According to r2SCAN molecular dynamics, one impact of a neutral 50 eV Ar atom on F-bearing amorphous Al2O3, rearranged (impacting along the normal, with in-plane distances of 0.41 Å from Al (1.6 Å below the surface top) and 1.94 Å from O (0.8 Å below the surface top), at 0 K) (remark: one trajectory, not a mean; a learned potential made the glass) has a kinetic energy of the atoms that stay (at the run's end, after 530 fs) of 7.19 eV, a gain in potential energy (at the run's end, after 530 fs) of 7.12 eV and an energy carried off by the damping that stands for the surrounding solid (at the run's end, after 530 fs) of 33.48 eV.

At the r2SCAN molecular dynamics level, one impact of a neutral 75 eV Ar atom on bare W(110) (incident along the normal, on a line that passes 0.87 Å from W at the top and 0.84 Å from W 2.1 Å below the top, slab at 0 K) (remark: one trajectory, not a mean) shows a kinetic energy of the atoms that stay (at the run's end, after 700 fs) of 6.33 eV, a gain in potential energy (at the run's end, after 700 fs) of 10.76 eV and an energy carried off by the damping that stands for the surrounding solid (at the run's end, after 700 fs) of 32.91 eV.

According to r2SCAN molecular dynamics, one impact of a neutral 50 eV Ar atom on SiO2 (amorphous, 1.4 free OH/nm²) (incident along the normal, aimed at a point 0.1 Å from the highest Si atom, on a line that passes 1.28 Å from O at the top and 1.96 Å from H 0.1 Å above the top, slab at 0 K) (remark: the slab is thin for this impact; one trajectory, not a mean; a learned potential made the glass) has a kinetic energy of the atoms that stay (at the run's end, after 370 fs) of 10.13 eV, a gain in potential energy (at the run's end, after 370 fs) of 17.74 eV and an energy carried off by the damping that stands for the surrounding solid (at the run's end, after 370 fs) of 19.48 eV.